Rh₂PtIn (P4/mmm, tetragonal)
functional: PET-OMat-S (machine-learned potential)
Voigt–Reuss–Hill shear modulus: 72.81 GPa
Young's modulus (Voigt–Reuss–Hill average): 193.6 GPa
C11: 264.4 GPa
C12: 132.7 GPa
C13: 167.7 GPa
C33: 239.4 GPa

Mo₂Co₃Ni (P-6m2, hexagonal)
functional: r2SCAN
electronic DOS in a window of about ±0.2 eV centered on the Fermi energy: 0.921 states/eV per atom
DOS spin polarization near EF: -34.41 %
largest local magnetic moment (spin contribution): 1.653 μ_B